Computed values

LAK + Boltzmann transport with a constant relaxation time gives TaRuB (space group Pmma) (r2SCAN structure, axes b < c < a) (remark: the same calculation in r2SCAN missed its lab check on Hall coefficients for a constant mean free path; a component's sign depends on the scattering that is assumed; so anisotropic that a polycrystal's value can lie far from the mean) a low-field ordinary Hall constant at 295 K for a field applied along the a direction (positive if hole-like) of 0.155 ×10⁻¹⁰ m³/C, an ordinary RH at 295 K (H ∥ b, low-field limit, negative if electron-like) of -8.06 ×10⁻¹⁰ m³/C, a normal Hall coefficient at 295 K in a weak magnetic field parallel to c (negative for n-type conduction) of -1.90 ×10⁻¹⁰ m³/C and a direction-averaged initial slope dρ_H/dB of the ordinary Hall resistivity at 295 K (negative if electron-like) of -3.27 ×10⁻¹⁰ m³/C.
HISS predicts that Ir on Al's site in alpha-Al2O3 (space group R-3c) (net spin 2 μB at charge +2 and 1 μB at charge +1) (remark: such values missed their lab check) has an emission bandwidth at 0 K for electron capture by a center of charge +2 of 0.73 eV.
r²SCAN on HSE06 geometries gives Sn on Si's site next to a vacancy of O in α-quartz SiO2 (space group P3221) (charge -1, spin 1/2, about C1 symmetry, nucleus: Sn with 3 O at 2.02 to 2.04 Å, part of the defect and with the most spin) a N↑ − N↓ in the atom's Voronoi cell of 0.339 electrons.
optB88-vdW//rev-vdW-DF2 gives Ir(211): P2* → 2 P* (remark: the same calculation in rev-vdW-DF2 missed its lab check; a pose with a barely broken bond is lower) a forward barrier Ea,fwd, referenced to the adsorbed reactant of 0.00 eV.
r²SCAN ΔSCF gives a Hf atom (bonded to 6 O at 2.01 to 2.23 Å; 3.1 Å into the amorphous HfO2 from the electrode's outer plane) in a stack of pair of Ru(0001) electrodes separated by amorphous HfO₂ (remark: atoms' shifts narrowly missed their lab check; one small model of the interface; the stack has a lower, rebuilt form; the shift's zero is unsure by a few tenths of an eV; the frozen core made Hf's shifts 21% too large in test molecules) a hafnium 4f binding energy minus its average over the amorphous HfO₂ region 3 to 5.5 Å away from the metal of -0.19 eV.
HSE06 on r²SCAN+rVV10 geometries gives a free-standing Hf₀.₅Zr₀.₅O₂ slab (parent phase: polar orthorhombic Pca21, orientation: (100), cation layers: 4) (polarization along the c axis, alternating Hf/Zr layers, coverage of 2 H₂O per 26 Å² on each surface) (remark: not checked against measurements; sensitive to the arrangement of H; the k-mesh can miss a band edge) an E_vac − E_CBM(bulk) at the positive polar face of 1.19 eV and an electron affinity χ of the negatively poled surface, referenced to the bulk conduction band minimum of 1.49 eV.
B2GP-PLYP-D3(BJ)//ωB97X-D3(BJ) predicts that the gas-phase dissociative electron attachment e⁻ + AlH2(NEtMe) → AlH2⁻ + NEtMe (remark: not checked against measurements) has a thermochemical reaction threshold ΔE(0 K) of 3.11 eV.
ωB97X-D3(BJ) predicts that the transition state of the gas-phase ligand exchange Ir(acac)(CO)2 + AlI3 → IrI(CO)2 + Al(acac)I2 (singlet path, step 1 of 2; acac: acetylacetonate) has a length of the Ir–O bond that is cleaved in the reaction of 2.09 angstrom, an Ir-O Mayer bond order (bond broken by the reaction) of 0.48, a length of the Al–I bond that is cleaved in the reaction of 2.52 angstrom, an Al-I Mayer bond order (bond broken by the reaction) of 0.89, a distance between the Ir and I atoms that become bonded in the reaction of 2.87 angstrom and a MBO of the Ir–I bond that forms in the reaction of 0.34.
B2GP-PLYP-D3(BJ)//ωB97X-D3(BJ) predicts that the gas-phase dissociative ionization e⁻ + 2-C4F8 → CF3CFCFCF2⁺ + F + 2 e⁻ (parent molecule: (E)-octafluoro-2-butene) (remark: this method's mean absolute error is over its lab check's limit) has a thermochemical reaction threshold ΔE(0 K) of 13.17 eV.
DFT (r2SCAN) predicts that an In atom (bonded to 6 O; 2.71 Å from the defect) at interstitial H (charge -1; as a hydroxyl; nearest metals Ga at 2.4 Å, In at 2.7 Å, In at 2.9 Å, Zn at 2.9 Å and In at 3.1 Å) in amorphous In-Ga-Zn oxide (In:Ga:Zn = 2:1:1) (remark: not checked against measurements; a learned potential made the glass; the structure isn't a minimum in HSE06; it may ionize in a larger cell; metals trap two of the electrons, and in HSE06 such forms are almost never as stable as charge +1; includes a lasting rearrangement of the glass; without the cell's charged background, about 0.2 eV higher per unit of positive charge; with the core hole its sign may differ) has an In 1s binding energy shift without final-state effects, relative to the In average in the defect-free film of -0.58 eV and an initial-state In 1s core-level binding energy shift relative to the same atom in the defect-free structure of 0.10 eV.
DFT (r2SCAN) gives a Ga atom (bonded to 4 O; 2.64 Å from the defect) at interstitial H (charge +1; as a hydroxyl; nearest metals Ga at 2.4 Å, Ga at 2.5 Å, Ga at 2.5 Å, Ga at 2.6 Å and Zn at 2.8 Å) in amorphous InGaZnO4 of low density (5.24 g/cm³) (remark: such values missed their lab check; a learned potential made the glass) a gallium-71 quadrupolar coupling C_Q of -16.5 MHz and an EFG asymmetry parameter η of 0.73.
DFT (r2SCAN) predicts that an In atom (bonded to 5 O; 3.39 Å from the defect) at an O vacancy (charge 0; the missing O was bonded to 3 In; nearest metals In at 1.9 Å, In at 2.5 Å, In at 2.5 Å, In at 3.1 Å and In at 3.3 Å) in amorphous indium zinc oxide with an atomic In:Zn ratio of 5:1 (remark: such values missed their lab check, which had only other elements; a learned potential made the glass; it may ionize in a larger cell) has a ¹¹⁵In quadrupolar coupling constant C_Q of -207 MHz and an EFG asymmetry parameter η of 0.64.
DFT (r2SCAN) predicts that an unsupported (100) film with a thickness of 0.75 nm, made of RuAl (space group Pm3̄m, #221) (thickness 5 atomic layers, two Al-terminated surfaces, plus an ordered top-side N adlayer, areal density 5.6 at./nm², T = 300 K, I ∥ [010]) (remark: not checked against measurements; the adsorbed layer is unstable against desorbing as molecules) has a ballistic Landauer conductance per unit width at μ − EF = -0.2 eV of 7.55 G₀/nm, a ballistic Landauer conductance per unit width at μ − EF = -0.1 eV of 6.99 G₀/nm, a ballistic Landauer conductance per unit width at μ − EF = +0.1 eV of 6.05 G₀/nm and a ballistic Landauer conductance per unit width at μ − EF = +0.2 eV of 5.54 G₀/nm.
LAK on r²SCAN geometries gives an O atom (bonded to 2 In and 1 Zn at 1.96 to 2.08 Å) in amorphous phase of In-Ga-Zn-O with 4:2:3 cation stoichiometry (melt-quench model no. 5, without defects) (remark: such values missed their lab check; a learned potential made the glass) a NQCC C_Q for ¹⁷O of 3.39 MHz.
DD-r²SCAN predicts that interstitial N in wurtzite GaN (space group P63mc) (net spin 2 μB at charge +1 and 1 μB at charge 0) (remark: such values missed their lab check) has an emission bandwidth at 0 K for electron capture by a center of charge +1 of 0.41 eV and an emission linewidth at 0 K for hole capture by the 0 charge state of 0.50 eV.
r²SCAN on HSE06 geometries predicts that In incorporated on the Zn sublattice paired with a Zn-site vacancy (In(Zn)–V(Zn)) in B4 ZnO (charge +1, spin 1, about Cs symmetry, nucleus: O with 4 Zn at 1.96 to 1.98 Å, 3.02 Å from the atom with the most spin, mean of 2 alike) has a nuclear quadrupole coupling constant of ¹⁷O of -0.67 MHz and a N↑ − N↓ in the atom's Voronoi cell of 0.041 electrons.
r²SCAN+rVV10 predicts that the reaction Ti(NMe2)4 → Ti(NMe2)3* + NMe2* (dissociative adsorption) on bare Si(100), with buckled dimers (p(2×2)) (1.18 nm² cell) (remark: not checked against measurements) has an E_ads of the unreacted molecule (negative = bound) of -3.48 eV, an E(product) − E(separated reactants) of -3.82 eV and a ΔE_rxn from the separated reactants to the product, at the most favourable site found of -3.92 eV.
RPBE-D3//r²SCAN+rVV10 gives H₂O adsorbed on hydroxylated hexagonal La₂O₃(0001) with 10.0 OH per nm² (non-dissociative adsorption, θ = 0.83 nm⁻²) (remark: not checked against measurements; one of several forms of this termination; the surface is metastable, as it has a lower form) a ΔE_ads (negative means binding) of -0.74 eV.
ωB97M-V//ωB97X-D3(BJ) gives an intermediate species in the vapor-phase ligand exchange of ZrCl₄ with AlI₃ producing ZrCl₃I and AlClI₂ (spin multiplicity 1, containing both the breaking and the forming bonds) (remark: not checked against measurements) a relative enthalpy ΔH at 298 K (isolated reactants taken as zero) of -71.6 kJ/mol.
r²SCAN with semicore states predicts that an O atom (bonded to 1 Ga and 2 Zn at 1.82 to 2.03 Å) in amorphous phase of In-Ga-Zn-O with 1:1:2 cation stoichiometry (melt-quench model no. 3, without defects) (remark: such values missed their lab check; a learned potential made the glass) has a NQCC C_Q for ¹⁷O of 5.11 MHz.
scalar-relativistic ωB97M-V gives the Sc–Te pair (neutral atoms, isolated) (zero of energy at infinitely separated atoms, lowest electronic state obtained) (remark: not checked against measurements) a potential energy of interaction with the atoms 1.2 Å apart of 81.31 eV, a potential energy of interaction with the atoms 1.3 Å apart of 55.01 eV, a potential energy of interaction with the atoms 1.4 Å apart of 37.34 eV, a potential energy of interaction with the atoms 1.5 Å apart of 25.26 eV, a potential energy of interaction with the atoms 1.6 Å apart of 16.43 eV and a potential energy of interaction with the atoms 1.8 Å apart of 5.645 eV.
DFT (r2SCAN) predicts that Ge incorporated on the Pb sublattice (Ge(Pb)) in tetragonal perovskite PbTiO₃ has a no. of unpaired e⁻ (charge +2) of 0.0, a no. of unpaired e⁻ (charge +1) of 1, a no. of unpaired e⁻ (charge 0) of 0.0 and a Ge site-projected magnetic moment inside the PAW augmentation sphere, defect charge +1 of 0.37 Bohr magnetons.
r²SCAN ΔSCF on r²SCAN+rVV10 geometries gives a C atom (in C2H6N; bonded to 3 H and N; C-N 1.47 Å) of the adsorbed product of the step SiMe3(NMe2) → SiMe3* + NMe2* on (2×2)-O_hcp/Ru(0001) at θ_O = 0.25 (surface coverage 0.99 nm⁻²) (remark: not checked against measurements; the product may have lower forms) a C 1s core-level shift vs. C bound to 3 H and N in gas-phase DMATMS after adding the work function of the adsorbate-free surface of -0.80 eV, an initial-state shift ΔE_init(C 1s) relative to C bonded to 3 H and N in a free SiMe3(NMe2) molecule, corrected by adding the work function of the slab without adsorbate of 1.54 eV and a screening part of the carbon 1s core-level shift measured from C with 3 H and one N as bonded neighbours in SiMe3(NMe2) vapour (aligned to the vacuum level by adding the adsorbate-free work function) of -2.34 eV.
DFT (r2SCAN) gives Mg interstitial migration in baddeleyite-type HfO₂ (path: the lowest for long-range travel within one plane, charge +2) (remark: not checked against measurements) a migration barrier Em of 2.74 eV.
r²SCAN molecular dynamics gives the recoil ejection of GeH from the surface of Si0.5Ge0.5(100)-(2×1), with one H on each dimer atom (kick along the outward normal to the group GeH as a whole, which has 2 Ge-Ge and 1 Ge-Si bonds to the surface and whose Ge lies 1.45 Å below the highest atom, 1.22 nm² cell at 0 K, one trajectory after a recoil of 8.735 eV) a magnetic moment summed over the atomic spheres of the GeH at 10.65 fs of 0.00 Bohr magnetons, a magnetic moment summed over the atomic spheres of the GeH at 22.46 fs of 0.00 Bohr magnetons, a magnetic moment summed over the atomic spheres of the GeH at 36.44 fs of 0.00 Bohr magnetons, a magnetic moment summed over the atomic spheres of the GeH at 52.53 fs of 0.02 Bohr magnetons, a magnetic moment summed over the atomic spheres of the GeH at 72.01 fs of 0.08 Bohr magnetons and a magnetic moment summed over the atomic spheres of the GeH at 93.03 fs of 0.00 Bohr magnetons.
DFT (LDA) predicts that α-PbO₂-structured TiO₂ with 3 Si replacing Ti for every 8 formula units (single SQS, relaxed to zero stress) (remark: the same calculation in r2SCAN+rVV10 missed its lab check; these methods wrongly put other TiO2 phases below rutile; the α-PbO2-type cell's phonons weren't tested) has an energy relative to rutile of 18.4 meV per formula unit.
r²SCAN-D4/SMD//B3LYP-D4 with no outer waters predicts that the aqueous conversion of [Fe(C2H8N2)(OH)(H2O)3]²⁺ (octahedral, sextet, ligand bound by 2 amine N) to [Fe(C2H8N2)(OH)(H2O)2]²⁺ (trigonal bipyramidal, sextet, ligand bound by 2 amine N) (balanced by liquid water; ligand, in any protonation state: ethylenediamine) (remark: not checked against measurements) has a standard free energy change ΔG° at 25 °C of 20.3 kJ/mol.
r²SCAN+rVV10 gives the reaction C2H5O* + H2 → EtOH + H* at a full inhibitor layer of ethanol (bound by EtOH → C2H5O* + ½ H2; 6.7 per nm²) on TiN (100), bare (simulation cell cross-section 1.78 nm²) a partial charge of the reacting Ti atom at the transition state from Bader analysis of 1.99 e and a partial charge of the reacting O atom at the transition state from Bader analysis of -1.15 e.
HSE06 on r²SCAN+rVV10 geometries gives P42/nmc-phase Hf₀.₅Zr₀.₅O₂ with 12.5% Mo cation substitution compensated by vacancies on 6.25% of the cation sites (cell and ions relaxed to zero stress, single Zr₁₄Hf₁₂Mo₄O₆₄ SQS cell) (remark: the same calculation in r2SCAN+rVV10 missed its lab check; the tetragonal cell is distorted, and is tetragonal only on average) a total energy difference with respect to the polar Pca2_1 polymorph of -19.6 meV per formula unit.
PBE0-D3(BJ)//ωB97X-D3(BJ) predicts that dissociative electron ionisation of an isolated SnH(NH₂)₃ molecule into Sn(NH₂)₃⁺, atomic hydrogen and 2 outgoing electrons (remark: not checked against measurements; a structure keeps a stray imaginary mode) has a thermochemical reaction threshold ΔE(0 K) of 9.42 eV.
CCSD(T)//ωB97X-D3(BJ) predicts that gaseous RuOBr3 (name: tribromooxoruthenium) (remark: not checked against measurements) has an ionization energy without geometry relaxation of 9.39 eV, an adiabatic ionization energy of 9.26 eV, a vertical electron affinity of 3.49 eV, an adiabatic electron affinity of 3.88 eV and an anion VDE of 3.98 eV.
scalar-relativistic r²SCAN predicts that an isolated pair of neutral Na and In atoms (lowest electronic state found, the interaction energy over the bare nuclei's repulsion) (remark: not checked against measurements) has a Coulomb screening factor for atoms 1.8 Å apart of 0.000993, a Coulomb screening factor for atoms 2 Å apart of 0.000543, a Coulomb screening factor for atoms 2.2 Å apart of 0.000223, a Coulomb screening factor for atoms 2.4 Å apart of 1.22e-05 and a Coulomb screening factor for atoms 2.6 Å apart of -0.000122.